Simulation summary

According to rev-vdW-DF2, Mo(PF3)3* → Mo(PF3)2* + PF3* on Si-terminated tetragonal MoSi2(112) (remark: this method missed its lab check) has an activation barrier from the adsorbed reactant of 0.89 eV.

According to optB88-vdW//rev-vdW-DF2, SiHF* dissociation to SiH* + F* at the (211) surface of iridium (remark: the same calculation in rev-vdW-DF2 missed its lab check) has an activation barrier from the adsorbed reactant of 1.11 eV.